{"compound": "La4NiSi3", "space_group": "Pmm2", "method": "DFT-HSE06", "calculated band gap [eV]": 0.00}
{"compound": "Rb2LiLuSb2", "space_group": "Ibam", "method": "DFT-HSE06", "calculated band gap [eV]": 1.72}
{"compound": "BaAgAlF6", "space_group": "P312", "method": "DFT-HSE06", "calculated band gap [eV]": 5.08}
{"compound": "Bi2MnF12", "space_group": "P1", "method": "r2SCAN+U", "calculated band gap [eV]": 1.92}
{"compound": "SrRh2Ge", "space_group": "Cmcm", "method": "DFT-r2SCAN", "calculated band gap [eV]": 0.00}
{"compound": "PdPtZn3Sn2", "space_group": "P63/mmc", "method": "DFT-HSE06", "calculated band gap [eV]": 0.00}
{"compound": "V6SiC3", "space_group": "P21/m", "method": "DFT-r2SCAN", "calculated band gap [eV]": 0.00}
{"compound": "Ca5MgS6", "space_group": "C2/m", "method": "DFT-r2SCAN", "calculated band gap [eV]": 2.93}
{"compound": "Hf3TeBr7", "space_group": "Cm", "method": "DFT-HSE06", "calculated band gap [eV]": 0.95}
{"compound": "BaBiP", "space_group": "Cmcm", "method": "r2SCAN+rVV10", "calculated band gap [eV]": 0.00}
{"compound": "Li3MnAl2O6", "space_group": "P-1", "method": "r2SCAN+U", "calculated band gap [eV]": 2.16}
{"compound": "C14H9ClN2O2", "space_group": "P21", "method": "DFT-HSE06", "calculated band gap [eV]": 3.82}
{"compound": "RbCdPdBr6", "space_group": "C2", "method": "DFT-HSE06", "calculated band gap [eV]": 1.62}
{"compound": "Ba3YMo2O9", "space_group": "C2/m", "method": "DFT-HSE06", "calculated band gap [eV]": 1.24}
{"compound": "SrY2IrO6", "space_group": "P21/c", "method": "DFT-HSE06", "calculated band gap [eV]": 1.76}
{"compound": "TlSbTe2", "space_group": "R-3m", "method": "DFT-HSE06", "calculated band gap [eV]": 0.32}
{"compound": "La3IrPd2Sn3", "space_group": "P-62m", "method": "DFT-HSE06", "calculated band gap [eV]": 0.00}
{"compound": "K3Cu2NpCl9", "space_group": "C2/m", "method": "r2SCAN+rVV10", "calculated band gap [eV]": 0.00}
{"compound": "Pa2CmO6", "space_group": "P-3m1", "method": "DFT-r2SCAN", "calculated band gap [eV]": 0.00}
{"compound": "LaUO2Cl2", "space_group": "P4mm", "method": "DFT-HSE06", "calculated band gap [eV]": 2.04}
{"compound": "NiMn(SeO4)2", "space_group": "P-3m1", "method": "DFT-HSE06", "calculated band gap [eV]": 4.13}
{"compound": "Ba3Mn2V4O14F2", "space_group": "C2/m", "method": "DFT-HSE06", "calculated band gap [eV]": 3.91}
{"compound": "C10H18Cl2O2", "space_group": "P21", "method": "DFT-HSE06", "calculated band gap [eV]": 6.47}
{"compound": "K2BaPbBi2", "space_group": "Pmc21", "method": "DFT-HSE06", "calculated band gap [eV]": 0.30}